Simulation summary

| Crystal | System | Method | Remark | ⁶⁷Zn quadrupolar coupling constant C_Q [MHz] | Asymmetry ηQ of the quadrupole coupling tensor |
|---|---|---|---|---|---|
| amorphous phase of InGaZnO4 (270 K/ps quench) | Zn atom (bonded to 5 O; to 4 O without the defect; 2.39 Å from the defect) at interstitial H (charge +1; as a hydroxyl; nearest metals Zn at 2.3 Å, Zn at 2.4 Å, Ga at 2.5 Å, Ga at 2.8 Å and In at 3.2 Å) | r²SCAN | such values missed their lab check; a learned potential made the glass | -16.4 | 0.84 |